Computed values

| crystal | symmetry | case | functional | remark | result |
|---|---|---|---|---|---|
| Ag7Al3 | P-1 | (100) surface, 7.8 Å film | N12 | doubtful | near-Fermi-level density of states (DOS, window half-width ≈ 0.2 eV) 0.270 states/eV per atom |
| MgCN2 | R-3m | point defect Se_Mg, 12.5% Se | TPSSh | - | calculated widest DOS gap near the Fermi level E_F 2.654 eV; calculated E_gap (HOMO-LUMO) 2.654 eV |
| SrCa4Ag2 | P21/m | - | r²SCAN | - | a-axis lattice constant 8.418 Å; cell parameter along the b axis 6.901 Å; unit-cell parameter c 8.970 Å; ρ 3.190 g/cm3; mean nearest-neighbour distance 3.148 Å; β (conventional cell) 112.1 ° |
| Y4AsSb3 | Cmmm | - | r²SCAN | - | near-Fermi-level density of states (DOS, window half-width ≈ 0.4 eV) 0.118 states/eV per atom |